First-principles data

Within optB88-vdW, substitutional aluminum on the silicon site (AlSi) in Pd2Ni2SiGe3 (Pm, no. 6) (1-in-4 replacement) is found to have a near-Fermi-level density of states (DOS, window half-width ≈ 0.4 eV) of 0.327 states/eV per atom.
Within PBE, Ta3Nb2VAsP5 (Cm, no. 8) is found to have a near-Fermi-level density of states (DOS, window half-width ≈ 0.4 eV) of 0.261 states/eV per atom.
SnMoS4 (P2_1/m, no. 11) was studied in PBE+D3(BJ), where its near-Fermi-level density of states (DOS, window half-width ≈ 0.4 eV) equals 0.253 states/eV per atom.
L10 CuNi (P4/mmm, no. 123) was studied in r²SCAN (remark: doubtful), where its near-Fermi-level density of states (DOS, window half-width ≈ 0.4 eV) equals 0.957 states/eV per atom, its spin polarisation near the Fermi level equals -47.93 % and its max. atomic spin moment m_s equals 0.353 Bohr magnetons.
Substitutional silicon on the aluminum site (SiAl) in Sc2Al (P6_3/mmc, no. 194) (1-in-12 replacement) was studied in r²SCAN, where its near-Fermi-level density of states (DOS, window half-width ≈ 0.4 eV) equals 1.042 states/eV per atom.
A neutral tellurium monovacancy (VTe) in TaMo3S6Te2 (P-6m2, no. 187) (cell size N_atoms = 36) was studied in PBE+D3(BJ), where its near-Fermi-level density of states (DOS, window half-width ≈ 0.4 eV) equals 0.253 states/eV per atom.
Ta3HfNbC5 (Cm, no. 8) was studied in PBEsol, where its near-Fermi-level density of states (DOS, window half-width ≈ 0.4 eV) equals 0.641 states/eV per atom and its ΔE_mix vs. Cm Ta3Nb2C5 and Cm Ta3Hf2C5 equals 2.433 meV/atom.
Within PBEsol, a neutral titanium-on-hafnium antisite (TiHf) in HfTiN (Cmmm, no. 65) (cell size N_atoms = 24) is found to have a near-Fermi-level density of states (DOS, window half-width ≈ 0.4 eV) of 0.492 states/eV per atom.
Within PBE, a (100)-oriented surface of vanadium(IV) oxide(B) (thickness t = 17.2 Å) is found to have a near-Fermi-level density of states (DOS, window half-width ≈ 0.4 eV) of 0.416 states/eV per atom, a spin polarisation near the Fermi level of 84.52 % and a max. atomic spin moment m_s of 1.062 Bohr magnetons.
Within r²SCAN+rVV10, InGa2SbAs2 (P3m1, no. 156) (remark: doubtful) is found to have a near-Fermi-level density of states (DOS, window half-width ≈ 0.4 eV) of 0.027 states/eV per atom.
Within PBEsol, the neutral palladium self-interstitial (Pd_i) in face-centered cubic palladium (cell size N_atoms = 27) (remark: doubtful) is found to have a near-Fermi-level density of states (DOS, window half-width ≈ 0.4 eV) of 1.483 states/eV per atom.
Within PBE+D3(BJ), Mo3VS8 (P-6m2, no. 187) is found to have a near-Fermi-level density of states (DOS, window half-width ≈ 0.4 eV) of 0.157 states/eV per atom, a spin polarisation near the Fermi level of -22.10 % and a max. atomic spin moment m_s of 0.726 Bohr magnetons.